Simulation summary

| formula | theory | remark | VBM of the film relative to the substrate [eV] | CBM of the film relative to the substrate [eV] |
|---|---|---|---|---|
| cubic CuI(110)/InGaAs$_2$(112) [zincblende (110)] heterostructure, lattice match 2 | r²SCAN+rVV10 with dielectric-dependent hybrid r²SCAN band edges | not checked against measurements | -0.50 | 1.84 |
| Zn$_3$P$_2$(001)/cubic CdS(100) heterostructure | r²SCAN+rVV10 with HSE06 band edges | - | 1.24 | 0.31 |